First-principles data

diffusion of the pair of substitutional S and a vacancy on Cu sites along the coincidence interface of Al-terminated θ-CuAl2(001) with TiN(001), near-coincidence 1:4 cell, rotated through 0°, TiN layer under 0.3% and 0.3% in-plane strain by RPBE (remark: the same calculation in r2SCAN missed its lab check; an idealized interface; a path might leave an antisite behind; a lower path may exist) → migration activation energy Ea,m parallel to [010] 1.39 eV, migration activation energy Ea,m parallel to [1̄00] 1.39 eV
NbSi2 in P6222, W migration by the vacancy mechanism, on Nb's site, paired with a vacancy of Nb by optB86b-vdW on r2SCAN geometries (remark: not checked against measurements; activation energies built on it missed their lab check) → migration barrier in all three dimensions 5.19 eV, energy of the highest solute–vacancy exchange transition state above the lowest-energy solute–vacancy pair 5.19 eV
RuSi in Pm-3m, Au migration by the vacancy mechanism, on Si's site, paired with a vacancy of Si by optB86b-vdW on r2SCAN geometries (remark: not checked against measurements; activation energies built on it missed their lab check) → migration barrier in all three dimensions 2.00 eV, energy of the highest solute–vacancy exchange transition state above the lowest-energy solute–vacancy pair 2.00 eV
TiSi in Pnma, Rh migration by the vacancy mechanism, on Ti's site, paired with a vacancy of Ti, axes b < c < a by optB86b-vdW on r2SCAN geometries (remark: not checked against measurements; activation energies built on it missed their lab check) → energy barrier for migration parallel to [010] 3.19 eV, Em (3D), upper bound 3.63 eV, energy of the highest solute–vacancy exchange transition state above the lowest-energy solute–vacancy pair 1.92 eV
hafnium carbide (HfC) in Fm3̄m, vacancy-mediated Li diffusion, on the Hf sublattice, in a pair with one Hf vacancy by RPBE on r2SCAN geometries (remark: not checked against measurements; activation energies built on it missed their lab check) → migration barrier in all three dimensions 4.72 eV, energy of the highest solute–vacancy exchange transition state above the lowest-energy solute–vacancy pair 1.92 eV
Hf in P6₃/mmc, Be interstitial migration by optB86b-vdW on r2SCAN geometries (remark: not checked against measurements; activation energies built on it missed their lab check) → energy barrier for migration parallel to [001] 0.87 eV, migration barrier in all three dimensions 0.96 eV
TaN in P-62m, Al migration by the vacancy mechanism, on Ta's site, paired with a vacancy of Ta by optB86b-vdW on r2SCAN geometries (remark: not checked against measurements; activation energies built on it missed their lab check) → in-plane migration barrier, (001) plane 3.65 eV, Em (3D), upper bound 4.64 eV, energy of the highest solute–vacancy exchange transition state above the lowest-energy solute–vacancy pair 0.50 eV
zirconium carbide (ZrC) in Fm3̄m, vacancy-mediated K diffusion, on the Zr sublattice, in a pair with one Zr vacancy by RPBE on r2SCAN geometries (remark: not checked against measurements; a lower path may be missing; activation energies built on it missed their lab check) → migration barrier in all three dimensions 4.49 eV, energy of the highest solute–vacancy exchange transition state above the lowest-energy solute–vacancy pair 4.49 eV
Os in P6₃/mmc, vacancy-mediated Pt diffusion, on the Os sublattice, in a pair with one Os vacancy by DFT (r2SCAN) (remark: not checked against measurements) → in-plane migration barrier, (001) plane 3.25 eV, Em (3D), upper bound 3.43 eV, energy of the highest solute–vacancy exchange transition state above the lowest-energy solute–vacancy pair 2.52 eV, Eb(solute–vacancy), with Eb > 0 for attraction 0.43 eV
tungsten nitride (WN) in Pm3̄m, Be interstitial migration by PBEsol on r2SCAN geometries (remark: not checked against measurements) → migration barrier in all three dimensions 6.00 eV, dissolution energy of Be at the rate-limiting saddle point (reference: bulk beryllium) 5.00 eV
titanium carbide (TiC) in Fm3̄m, vacancy-mediated Sb diffusion, on the Ti sublattice, in a pair with one Ti vacancy by RPBE on r2SCAN geometries (remark: not checked against measurements; a lower path may be missing; activation energies built on it missed their lab check) → migration barrier in all three dimensions 4.89 eV, energy of the highest solute–vacancy exchange transition state above the lowest-energy solute–vacancy pair 4.78 eV
the Mo vacancy on Si-terminated C11b MoSi2(112), top atoms shifted to the lowest form found in the cut's own cell by RPBE (remark: the same calculation in r2SCAN missed its lab check on pure metals' adatoms; its lowest form is Si vacancy plus Mo vacancy plus Si adatom; a lower path may exist; a lower form of the defect may exist; may depend on the cell's size; this form of the face wouldn't be stable in equilibrium) → activation energy for migration across [111̄] 3.91 eV, transition-state energy relative to the unreconstructed defect for migration perpendicular to [111̄] 3.48 eV
diffusion of the pair of substitutional Cl and a vacancy on Ni sites along the (101) twin boundary in MnP-type NiSi by RPBE (remark: not checked against measurements; a lower path may exist) → migration activation energy Ea,m parallel to [1̄01] 2.19 eV
intermetallic Ru₂Al₃ in I4/mmm, vacancy-mediated Hf diffusion, on the Al sublattice, in a pair with one Al vacancy by PBEsol on r2SCAN geometries (remark: not checked against measurements; a lower, disordered structure isn't counted; an upper bound; activation energies built on it missed their lab check) → in-plane migration barrier, (001) plane 1.36 eV, Em (3D), upper bound 3.84 eV, energy of the highest solute–vacancy exchange transition state above the lowest-energy solute–vacancy pair 0.98 eV
diffusion of the O self-interstitial along the (-101) twin boundary in monoclinic HfO2, charge state q = -2 by DD-PBE0 (remark: the same calculation in r2SCAN missed its lab check; no finite-size charge correction; may depend on the cell's width) → migration activation energy Ea,m parallel to [010] 1.72 eV, lowest activation energy for migration along the boundary minus that in the bulk 0.88 eV
zinc-blende InP in F4̄3m, Ca interstitial migration, path: the lowest for long-range travel, charge +2 by hybrid DFT (HSE06) → migration barrier Em 1.39 eV
Re in P63/mmc, La migration by the vacancy mechanism, on Re's site, paired with a vacancy of Re by optB86b-vdW on r2SCAN geometries (remark: not checked against measurements) → migration barrier in all three dimensions 2.56 eV, energy of the highest solute–vacancy exchange transition state above the lowest-energy solute–vacancy pair 2.56 eV
iridium oxide (IrO₂) in P4₂/mnm, vacancy-mediated Rh diffusion, on the Ir sublattice, in a pair with one Ir vacancy by RPBE on r2SCAN geometries (remark: not checked against measurements; activation energies built on it missed their lab check) → energy barrier for migration parallel to [11̄0] 3.91 eV, upper estimate of the hopping barrier for two-dimensional migration within the (001) plane 4.05 eV, Em (3D), upper bound 4.15 eV, energy of the highest solute–vacancy exchange transition state above the lowest-energy solute–vacancy pair 3.55 eV
W in Pm3̄n, vacancy-mediated Sb diffusion, on the W sublattice, in a pair with one W vacancy by PBEsol on r2SCAN geometries (remark: not checked against measurements) → migration barrier in all three dimensions 3.48 eV, energy of the highest solute–vacancy exchange transition state above the lowest-energy solute–vacancy pair 1.35 eV, Eb(solute–vacancy), with Eb > 0 for attraction 1.14 eV
niobium boride (NbB₂) in P6/mmm, vacancy-mediated Mn diffusion, on the Nb sublattice, in a pair with one Nb vacancy by DFT (r2SCAN) (remark: not checked against measurements; the ideal crystal is unstable in this method; an upper bound; activation energies built on it missed their lab check) → in-plane migration barrier, (001) plane 5.40 eV, Em (3D), upper bound 7.92 eV, energy of the highest solute–vacancy exchange transition state above the lowest-energy solute–vacancy pair 2.03 eV
zinc-blende GaAs in F-43m, Cl migration by the interstitial mechanism, path: the lowest for long-range travel, charge -1 by DFT (r2SCAN) → migration barrier Em 0.82 eV
zirconium nitride (ZrN) in Fm3̄m, vacancy-mediated La diffusion, on the Zr sublattice, in a pair with one Zr vacancy by optB86b-vdW on r2SCAN geometries (remark: not checked against measurements; activation energies built on it missed their lab check) → migration barrier in all three dimensions 4.25 eV, energy of the highest solute–vacancy exchange transition state above the lowest-energy solute–vacancy pair 3.23 eV
vanadium nitride (V₂N) in P3̄1m, vacancy-mediated Zn diffusion, on the V sublattice, in a pair with one V vacancy by PBEsol on r2SCAN geometries (remark: not checked against measurements; a structure wasn't relaxed in its final electronic state; activation energies built on it missed their lab check) → in-plane migration barrier, (001) plane 2.77 eV, Em (3D), upper bound 2.93 eV, energy of the highest solute–vacancy exchange transition state above the lowest-energy solute–vacancy pair 0.59 eV
3C-SiC in F4̄3m, Sb–vacancy pair moving on the Si sublattice, path: the lowest for long-range travel, charge 0 by hybrid DFT (HSE06) (remark: not checked against measurements) → migration barrier Em 5.07 eV, migration volume ΔVm = ∂Em/∂P 12.5 Å3, lowest slope of migration energy vs. tensile biaxial strain in the (001) plane among hop orientations -367 meV/%, maximum ∂Em/∂ε_biax over orientations, (001) plane, tensile strain positive -72 meV/%, min. dE_m/dε over orientations (uniaxial stress ∥ [110], tensile ε > 0) -195 meV/%, highest change in migration barrier per unit tensile strain over all orientations, uniaxial stress along [110] 31 meV/%